Simulation summary

non-crystalline In–Ga–Zn oxide with [In]:[Ga]:[Zn] = 5:1:6, Zn atom (bonded to 4 O; 3.34 Å from the defect) at an O vacancy (charge +2; the missing O was bonded to 3 In; nearest metals In at 2.1 Å, In at 2.3 Å, In at 2.4 Å, In at 3.0 Å and In at 3.2 Å) by HSE06 on r2SCAN geometries (remark: such values missed their lab check; a learned potential made the glass) => quadrupole coupling C_Q of ⁶⁷Zn -28.4 MHz
N on O's site near the interface of amorphous Al2O3 on amorphous InGaZnO4, 6.5 Å into the amorphous InGaZnO4 from interface 1 by HISS (remark: one site in one model; one charge is only metastable; the glass itself may hold the carrier; includes a wider rearrangement of the stack; an unsure charge correction; its depth differs with its charge; the same calculation in HSE06 missed its lab check) => transition level above valence band of amorphous InGaZnO4 (+5/+4) 4.21 eV
NO on the Ir(111) surface at a hexafluoroacetylacetonate precoverage of 1.9 nm⁻², 1.61 nm² cell, hfac: hexafluoroacetylacetonate by r2SCAN+rVV10//rev-vdW-DF2 (remark: the same calculation in rev-vdW-DF2 missed its lab check on clean surfaces) => adsorption energy (negative if bound) -2.13 eV
reaction Ni(tmeda)Cl2* → NiCl2* + tmeda* on Al/Ni-terminated NiAl(110) precovered with 7.3 CH3 per nm², 1.64 nm² cell, tmeda: tetramethylethylenediamine by harmonic transition-state theory on rev-vdW-DF2 (remark: this method missed its lab check on clean surfaces' barriers; any barrier to entering the layer is left out; DFT didn't follow the whole path; may be too fast, as any rise to the separated fragments isn't counted) => log10 of the reaction probability per collision from the gas (300 °C, if the layer doesn't block it) -1.3
the gas-phase protolysis Pt(MeCp)(CH3)2I + HI → Pt(MeCp)(CH3)I2 + CH4 by transition-state theory with Eckart tunneling on PBE0-D3(BJ)//ωB97X-D3(BJ) (remark: the same calculation in ωB97M-V missed its lab check on rates) => log10 of the rate constant in cm³ molecule⁻¹ s⁻¹ (100 °C, high-pressure limit) -27.1, log10 of the rate constant in cm³ molecule⁻¹ s⁻¹ (200 °C, high-pressure limit) -24.3, log10 of the rate constant in cm³ molecule⁻¹ s⁻¹ (300 °C, high-pressure limit) -22.5, log10 of the rate constant in cm³ molecule⁻¹ s⁻¹ (400 °C, high-pressure limit) -21.2
a shorted capacitor of polar (Pca21) Hf0.5Zr0.5O2 (001) between V-ended VN(111) electrodes, 8 cation planes thick, ordered alloy, rock-salt VN strained to fit the film, abrupt single-domain model, polarization counted from cubic fluorite, polarized from bottom to top, with one O moved from the film's outermost layer into the electrode at the bottom interface, one per 79 Å², neutral cell by r2SCAN+rVV10 (remark: not checked against measurements; an electrode reconstructed; the defect may be spread over several sites) => distance from the moved O to the nearest O (after relaxation) 2.74 Å, distance from the moved O to the nearest N (after relaxation) 2.82 Å
isolated Co adatom on Co-doped Ta(110) (25% substitution in the first layer) by r2SCAN+rVV10 (remark: not checked against measurements; it's partly embedded in the top layer; functionals disagree on its spin; the slab's magnetism may be an artefact; the added element's arrangement is assumed) => hopping diffusion barrier in the easiest direction 0.975 eV
w-aluminium nitride, Ga-Zr pair (Ga_Al–Zr_Al), charge 0, spin 1/2, about Cs symmetry, nucleus: Al with 4 N at 1.85 to 1.90 Å, 3.25 Å from the atom with the most spin, mean of 2 alike by DD-PBE0 on HSE06 geometries (remark: the isotropic part lacks core polarization) => isotropic ²⁷Al hyperfine coupling a 5.28 MHz, axial ²⁷Al hyperfine coupling b (A∥ = a + 2b) 0.70 MHz
(0001) face of hexagonal-phase La2O3 after hydroxylation, with OH at an areal density of 10.0 nm⁻², surface O atom (bonded to 5 La; 3.4 Å below the adsorbate-free surface's top heavy atom) beside the adsorbed product of the step O-H* + O-AlMe2* → (O)2AlMe* + CH4 (earlier: AlMe3 monomer binds at O-H and loses Me as CH4), at a coverage of 0.83/nm² by r2SCAN on r2SCAN+rVV10 geometries (remark: one of several forms of this termination; the surface is metastable, as it has a lower form; the product may have lower forms; a little less sure, as it converged slowly) => Bader charge of O (with the core hole, counting its charge) -0.85 e
amorphous In-Ga-Zn oxide (In:Ga:Zn = 1:4:1), O atom (bonded to 1 In, 1 Ga and 1 Zn; 3.88 Å from the defect) at an O vacancy holding one H (charge +1; as H on metal; the missing O was bonded to 2 Ga and 1 Zn; nearest metals Ga at 1.9 Å, Ga at 1.9 Å, Zn at 2.3 Å, Zn at 3.6 Å and Zn at 3.7 Å) by HSE06 on r2SCAN geometries (remark: such values missed their lab check; a learned potential made the glass) => quadrupole coupling C_Q of ¹⁷O 4.26 MHz
Ti2N (dititanium nitride) (space group P4_2/mnm, tetragonal), Zr dissolved, chemical-potential range limited by precipitation of the pure elements or by vacancies forming spontaneously, without other compounds as competing phases by DFT (r2SCAN) (remark: this method missed its lab check) => equilibrium activation energy of diffusion by Ti vacancies, from its most stable site (Ti-rich) 6.11 eV, equilibrium activation energy of diffusion by Ti vacancies, from its most stable site (N-rich) 3.91 eV
one Ca atom on free-standing graphene with a divacancy whose 4 rim atoms are replaced by N and O in turn by HSE06+rVV10 on r2SCAN+rVV10 geometries (remark: not checked against measurements; leaving the opening costs more) => barrier to pass through the sheet from where it lands 1.64 eV
gaseous Mn(OH)(Me-amd)⁻, quintet, anion of: (N,N'-dimethylacetamidinato)(hydroxo)manganese by B2GP-PLYP-D3(BJ)//ωB97X-D3(BJ) => electronic energy of the septet relative to the quintet 0.06 eV
Ru (elemental ruthenium) (space group Fm-3m, cubic), under [221] uniaxial tensile stress by RPBE (remark: the same calculation in r2SCAN missed its lab check; in r2SCAN an instability sets in before the peak) => ideal tensile strength (first peak of the true stress) 38.2 GPa
InGaZnO4 (amorphous, 6.9 surface OH per nm²), surface Ga atom (bonded to 4 O, and to Cl of the adsorbate; 2.3 Å below the adsorbate-free surface's top heavy atom) beside the adsorbed product of the step O-H* + O-ZrCl3* → (O)2ZrCl2* + HCl (earlier: ZrCl4 binds at O-H and loses Cl as HCl), at a coverage of 0.86/nm² by r2SCAN ΔSCF on r2SCAN+rVV10 geometries (remark: its lab check passed, but had no case like this; one small patch, and a learned potential made the glass; the surface is metastable, as it has a lower form; the product may have lower forms) => core-level Ga 2p3/2 binding-energy shift (relative to the substrate's own line) 0.37 eV, initial-state part of the Ga 2p3/2 shift (relative to the substrate's own line) 0.23 eV, final-state (screening) part of the Ga 2p3/2 shift (relative to the substrate's own line) 0.14 eV
Rh (metallic rhodium) (space group Fm-3m, cubic), unsupported (100) film with a thickness of 1.14 nm, made, 6 atomic planes, ordered array of 6.9 Cl adatoms per nm² on the upper surface, at 300 K, current flow in the [001] direction by RPBE on rescaled r2SCAN geometries (remark: not checked against measurements; functionals differ widely on its moments) => ballistic conductance per width 21.7 G₀/nm, ballistic conductance per cross-sectional area 1.45 ×10¹⁵ S/m², ratio to the bulk's ballistic conductance per area 0.625, ratio to the bulk's conductivity (at the same constant relaxation time) 0.380, ratio to the clean film's ballistic conductance (along the same crystal direction) 0.790
amorphous Ga-Zn oxide (Ga:Zn = 2:1), O atom (bonded to 2 Ga and 1 Zn; 3.62 Å from the defect) at an O vacancy (charge 0; the missing O was bonded to 2 Ga and 1 Zn; nearest metals Ga at 1.5 Å, Ga at 1.6 Å, Zn at 2.4 Å, Zn at 3.1 Å and Ga at 3.2 Å) by HSE06 on r2SCAN geometries (remark: such values missed their lab check; a learned potential made the glass) => quadrupole coupling C_Q of ¹⁷O 5.94 MHz
ZB indium monophosphide, In-site Ag, spin magnetic moments of 2 and 1 μB in charge states 0 and -1, respectively by HISS (remark: such barriers missed their lab check, and real ones can be far lower) => Marcus capture barrier (electron capture at charge 0) 2.11 eV, Marcus capture barrier (hole capture at charge -1) 0.12 eV
the reactant complex of the gas-phase oxidative addition IrCl3 + CH3OH → IrH(CH3O)Cl3, triplet by ωB97X-D3(BJ) => entropy at 298 K and 1 bar relative to the separated reactants -157.0 J/(mol K), total Hirshfeld charge on the first reactant's atoms -0.28 e, net spin population on the first reactant's atoms 1.95
N substituting for O near the a-SiO2/a-InGaZnO4 interface, at a depth of 5.5 Å in amorphous SiO2 from interface 1, 2-fold coordinated by Si by hybrid DFT (HSE06) (remark: one site in one model) => net spin moment (charge state 0) 1 μB, length of the N atom's shortest bond, to Si (charge state 0) 1.691 Å, intrinsic atomic orbital (IAO) charge of the N atom (charge state 0) -0.79 e, largest Hirshfeld spin of one atom, on N (charge state 0) 0.76 μB
SiC (space group P63mc), Sc on Si's site at the Si core of the basal 30° Shockley partial, 4H polytype, Burgers vector 1/3⟨1-100⟩, line along ⟨11-20⟩, glide plane (0001), core structure: glide set, with its core atoms paired along the line, one defect per 12.3 Å of line by DFT (r2SCAN) => distance from Sc to its nearest atom (in the bulk, charge -1) 2.11 Å, Löwdin charge of Sc (in the bulk, charge -1) 1.06 e
O diffusion along the coincidence interface of Ru(0001) with Ta-terminated WC-type TaN(0001), 16:13 surface unit cells, twist angle 13.9°, in-plane strain in TaN of 2.2% and 2.2% by DFT (r2SCAN) (remark: this method missed its lab check; an idealized interface) => migration barrier of the interstitial O (along [2-1-10]) 2.16 eV, migration barrier of the interstitial O (along [01-10]) 2.16 eV
HfZrO4 (hafnium zirconate) (space group Pc, monoclinic), Sr-Ta pair (Sr_Hf–Ta_Hf), polar orthorhombic phase, Hf and Zr in alternate (001) planes, charge 0, spin 1/2, about C1 symmetry, nucleus: Sr with 8 O at 2.32 to 3.05 Å, part of the defect, 2.33 Å from the atom with the most spin by hybrid DFT (HSE06) (remark: this charge is never the stable one; the isotropic part lacks core polarization) => isotropic ⁸⁷Sr hyperfine coupling a -19.2 MHz, axial ⁸⁷Sr hyperfine coupling b (A∥ = a + 2b) -6.84 MHz
bare β-Si3N4(0001), C atom (bonded to H and 2 C, and to Si of the surface) of intact adsorbed HfCp(NMe2)3, coverage 0.67 per nm² by PBEsol ΔSCF on r2SCAN+rVV10 geometries (remark: not checked against measurements; the surface is metastable, as it has a lower form; partly dissociated, with a bond stretched by over 18%; at best metastable, as a reacted form is lower) => core-level C 1s binding-energy shift (relative to C bonded to H, 2 C and Hf in gaseous HfCp(NMe2)3) 0.06 eV